Calculated properties

Compound  Symmetry  Method  Real part of the dielectric function at 633 nm  Imaginary part of the dielectric function at 633 nm
HfIrNi2  #123  r²SCAN  18  30
AgAu2GeTe4  #121  r2SCAN+rVV10  4.4  5.3
GaLaRh2Sb  #129  r²SCAN  2.1  16
CoRhZr6  #139  r²SCAN  -6.0  25
Au2Cu3Y  #191  r²SCAN  -7.0  9.4
Al8LaNi4  #139  r²SCAN  2.2  18
GePd3  #221  r²SCAN  -2.9  49
Y2Pt5Zn5  Pmmm  r²SCAN  -8.5  11
Sc6Ge2SbTe3  C2/m  r²SCAN  5.2  14
Ti2TaNb2B6  Cmmm  r²SCAN  3.2  19
PSr2Zn  #38  r2SCAN+rVV10  12  8.5
LiZr3Ir4  I4/mmm  r²SCAN  -1.1  20
YRhPd4  Cmmm  r²SCAN  -9.9  20
Co3Ni  P-6m2  r²SCAN  -8.5  32
Hf2GaGe  P21/m  r²SCAN  7.5  19
Ta3V3C  Fd-3m  r²SCAN  3.8  34